crystal  space group  system  theory  result
arsenopyrite-type FeSbS (001)  -  spin polarization neglected  r2SCAN  surface energy 1.11 J/m^2
tetragonal SrAu3Al4  P4/mmm  -  r2SCAN  incompressibility 90 GPa
popovite (Cu5O2(AsO4)2)  -  temperature: 300  Boltzmann equation in r2SCAN+U  mean fractional phonon linewidth ⟨Γ/ω⟩ at T = 300 K from r²SCAN+U 4.0 %; κC/(κP + κC) at T = 300 K (r2SCAN+U phonon BTE) 18.06 %
tetragonal CaNi2Ge2 (001)  I4/mmm  spin polarization neglected  PBEsol  E_vac − EF 2.51 eV